With r2SCAN, we obtain for rhombohedral MgPt3Ga3 (space group R-3, No. 148) a states at Fermi level with spin-orbit coupling of 0.25 per eV per atom.
With r2SCAN, we obtain for orthorhombic Ru3AuAl4 (space group Pmmm, No. 47) a nearest neighbours (Ru–Al) of 2.50 Å and a nearest neighbours (Au–Al) of 2.61 Å.
Calculations on rhombohedral CaYAsSe (space group R3m, No. 160) with r2SCAN+rVV10 yield a volume of 25.4 Å³/atom.
Calculations on cubic NbFe4Ni (space group F-43m, No. 216) with r2SCAN yield a magnetic moment of 1.50 μB/atom.